Calculated properties

compound, case, method, remark, result
"Mo(110), with half a layer of O in threefold hollows (2×1)", "bis(ethylcyclopentadienyl)ruthenium adsorbed on a full inhibitor layer of butanethiol (bound by BuSH → C4H9S* + ½ H2; 5.0 per nm²), less one molecule per cell,, 1.82 nm² cell", transition-state theory on rev-vdW-DF2//r2SCAN+rVV10, not checked against measurements; a better pose may have been missed; the reference layer relaxed to a lower form; with estimated vibrations, log10 of the rate coefficient for molecular desorption in s⁻¹ at 150 °C 12.8
clean ruthenium (0001) surface, "tetrakis(dimethylamido)hafnium adsorbed on a full inhibitor layer of octylphosphonic acid (bound by OctPO3H2 → PC8H18O3* + ½ H2; 5.7 per nm²), simulation cell cross-section 1.57 nm²", transition-state theory on optB88-vdW//r2SCAN+rVV10, not checked against measurements; with estimated vibrations, log10 of the rate coefficient for molecular desorption in s⁻¹ at 150 °C 10.9; log10 of the rate coefficient for molecular desorption in s⁻¹ at 250 °C 12.5
"Cl-covered m-HfO2(-111) (terminal: 2.3 nm⁻², bridging: 6.9 nm⁻²)", "MoF6 adsorbed, simulation cell cross-section 1.31 nm²", transition-state theory on HSE06-D3(BJ)//r2SCAN+rVV10, not checked against measurements; includes the strain of a crowded layer, log10 of the rate coefficient for molecular desorption in s⁻¹ at 150 °C 11.7; log10 of the rate coefficient for molecular desorption in s⁻¹ at 250 °C 12.4; log10 of the rate coefficient for molecular desorption in s⁻¹ at 350 °C 12.8; log10 of the rate coefficient for molecular desorption in s⁻¹ at 450 °C 13.1
"OH-terminated α-cristobalite SiO2(101) (single silanols, 4.9 OH/nm²)", "tricarbonyl(trimethylenemethane)ruthenium adsorbed on a full inhibitor layer of (dimethylamino)trimethylsilane (bound by SiMe3(NMe2) + H* → SiC3H9* + C2H7N; 2.5 per nm²), simulation cell cross-section 1.63 nm²", transition-state theory on ωB97M-V//r2SCAN+rVV10, not checked against measurements; with estimated vibrations, log10 of the rate coefficient for molecular desorption in s⁻¹ at 150 °C 12.7
clean copper (111) surface, "Si(NCO)4 adsorbed on a full inhibitor layer of aniline (bound by aniline → C6H6N* + ½ H2; 5.4 per nm²), simulation cell cross-section 1.48 nm²", transition-state theory on optB88-vdW//r2SCAN+rVV10, not checked against measurements; with estimated vibrations, log10 of the rate coefficient for molecular desorption in s⁻¹ at 150 °C 12.3
clean TiN (100) facet, "bis(ethylcyclopentadienyl)ruthenium adsorbed on a full inhibitor layer of 1-octanethiol (bound by OctSH → C8H17S* + ½ H2; 5.6 per nm²), less one molecule per cell,, simulation cell cross-section 1.78 nm²", transition-state theory on optB88-vdW//r2SCAN+rVV10, not checked against measurements; the reference layer relaxed to a lower form; with estimated vibrations, log10 of the rate coefficient for molecular desorption in s⁻¹ at 150 °C 10.1; log10 of the rate coefficient for molecular desorption in s⁻¹ at 250 °C 11.7; log10 of the rate coefficient for molecular desorption in s⁻¹ at 350 °C 12.7
clean cobalt (0001) surface, "bis(ethylcyclopentadienyl)ruthenium adsorbed on a full inhibitor layer of butylphosphonic acid (bound by BuPO3H2 → PC4H10O3* + ½ H2; 5.4 per nm²), less one molecule per cell,, simulation cell cross-section 1.47 nm²", transition-state theory on rev-vdW-DF2//r2SCAN+rVV10, not checked against measurements; with estimated vibrations, log10 of the rate coefficient for molecular desorption in s⁻¹ at 150 °C 11.5; log10 of the rate coefficient for molecular desorption in s⁻¹ at 250 °C 12.8
"amorphous MoO3 with 4.1 OH per nm² (a model of molybdenum's native oxide), carrying the product of Mo(MeCp)(CO)2(NO) → Mo(MeCp)(CO)(NO)* + CO", "H2 adsorbed, simulation cell cross-section 1.46 nm²", transition-state theory on optB88-vdW//r2SCAN+rVV10, not checked against measurements; one patch of a glass that a learned potential made; the precursor's own reaction is doubtful, log10 of the rate coefficient for molecular desorption in s⁻¹ at 250 °C 13.0; log10 of the rate coefficient for molecular desorption in s⁻¹ at 350 °C 13.0; log10 of the rate coefficient for molecular desorption in s⁻¹ at 450 °C 13.0
wurtzite CoO(0001) with 5.7 bridging OH per nm² (a model of cobalt's native oxide), "H2 adsorbed on a full inhibitor layer of bis(dimethylamino)dimethylsilane (bound by SiMe2(NMe2)2 + H* → SiC4H12N* + C2H7N; 2.8 per nm²), 1.40 nm² cell", transition-state theory on HSE06-D3(BJ)//r2SCAN+rVV10, r2SCAN+rVV10 missed its lab check on layers' densities and losses, log10 of the rate coefficient for molecular desorption in s⁻¹ at 150 °C 11.8; log10 of the rate coefficient for molecular desorption in s⁻¹ at 250 °C 11.8; log10 of the rate coefficient for molecular desorption in s⁻¹ at 350 °C 11.8; log10 of the rate coefficient for molecular desorption in s⁻¹ at 450 °C 11.7
bare W(110), "Mo(CO)6 adsorbed on a full inhibitor layer of (dimethylamino)dimethyl(octyl)silane (bound by SiMe2(nOct)(NMe2) → SiC11H26N* + CH3*; 1.3 per nm²), less one molecule per cell,, 1.48 nm² cell", transition-state theory on r2SCAN+rVV10, not checked against measurements; with estimated vibrations, log10 of the rate coefficient for molecular desorption in s⁻¹ at 150 °C 11.6
adsorbate-free (010) face of NiSi (Miller indices referred to the Pnma cell with b shortest), "bis(ethylcyclopentadienyl)ruthenium adsorbed on a full inhibitor layer of butanethiol (bound by BuSH → C4H9S* + H*; 4.4 per nm²), less one molecule per cell,, simulation cell cross-section 1.13 nm²", transition-state theory on rev-vdW-DF2//r2SCAN+rVV10, not checked against measurements; a better pose may have been missed; the reference layer relaxed to a lower form; the slab has a lower form; with estimated vibrations, log10 of the rate coefficient for molecular desorption in s⁻¹ at 150 °C 12.8
Cl-covered Si0.5Ge0.5(100)-(2×1) in which both atoms of every dimer carry one Cl each, "SiCl4 adsorbed, simulation cell cross-section 1.22 nm²", transition-state theory on HSE06-D3(BJ)//r2SCAN+rVV10, not checked against measurements; one random arrangement of the alloy, log10 of the rate coefficient for molecular desorption in s⁻¹ at 150 °C 12.7
OH-terminated hexagonal La2O3(0001) at a coverage of 10.0 OH nm⁻², "tetrakis(dimethylamido)hafnium adsorbed on a full inhibitor layer of aniline (bound by aniline + OH* → C6H6N* + H2O; 3.3 per nm²), simulation cell cross-section 1.20 nm²", transition-state theory on rev-vdW-DF2//r2SCAN+rVV10, "not checked against measurements; the slab has a lower form; the surface has many forms, and lower ones may exist; with estimated vibrations", log10 of the rate coefficient for molecular desorption in s⁻¹ at 150 °C 12.5
amorphous Al2O3 with 7.2 OH per nm², "MoO2Cl2 adsorbed on a full inhibitor layer of (dimethylamino)dimethyl(octyl)silane (bound by SiMe2(nOct)(NMe2) + H* → SiC10H23* + C2H7N; 2.7 per nm²), less one molecule per cell,, 1.11 nm² cell", transition-state theory on HSE06-D3(BJ)//r2SCAN+rVV10, not checked against measurements; it binds more strongly between the inhibitors; one patch of a glass that a learned potential made; rates may be too high at low temperature; the slab has a lower form; with estimated vibrations, log10 of the rate coefficient for molecular desorption in s⁻¹ at 250 °C 11.6; log10 of the rate coefficient for molecular desorption in s⁻¹ at 400 °C 12.7
"θ-TaN(0001), with a full layer of NH in the places of the next N", "Mo(CO)6 adsorbed, simulation cell cross-section 0.89 nm²", transition-state theory on optB88-vdW//r2SCAN+rVV10, not checked against measurements; its electronic state is in doubt, log10 of the rate coefficient for molecular desorption in s⁻¹ at 150 °C 11.5; log10 of the rate coefficient for molecular desorption in s⁻¹ at 250 °C 12.5
dimerized Si(100)-(2×1) surface saturated with one Cl atom per dimer atom, "methoxo(methyl)bis(methylcyclopentadienyl)hafnium adsorbed, simulation cell cross-section 1.18 nm²", transition-state theory on optB88-vdW//r2SCAN+rVV10, not checked against measurements, log10 of the rate coefficient for molecular desorption in s⁻¹ at 150 °C 9.8; log10 of the rate coefficient for molecular desorption in s⁻¹ at 250 °C 11.4; log10 of the rate coefficient for molecular desorption in s⁻¹ at 350 °C 12.6